Computed values

| Crystal | Symmetry | Method | Remark | Mixing enthalpy with respect to R3m InGaS2 and R3m InGaTe2 [meV atom⁻¹] |
|---|---|---|---|---|
| ordered In0.5Ga0.5Te0.75S0.25 | R3m | MACE-MPA-0+D3(BJ) (machine-learned potential) | doubtful: the cell and its end members may not have kept one structure | 49.70 |
| InGaTeS | R3m | PBE+D3(BJ) | doubtful: the cell and its end members may not have kept one structure | 94.78 |